DFT results

GGA-PBE gives LaYAl2O6 in R32 (remark: doubtful: the cell and its end members may not have kept one structure) a mixing energy relative to LaAlO3 and YAlO3 in the R-3c structure of 15.17 meV per atom.